Task: estimate the r²SCAN result for monoclinic Cu2SiS3 in Cc, #9.
Answer: hole Fröhlich coupling constant 0.464, stabilisation energy of the hole polaron 23 meV and polaron-renormalised hole mass 1.3 m_e

Q: What does r²SCAN give for Aurivillius-phase Bi2W2O9 in Pbcn, #60?
A: The hole Fröhlich coupling constant is 4.12, the stabilisation energy of the hole polaron is 244 meV and the polaron-renormalised hole mass is 8.8 m_e.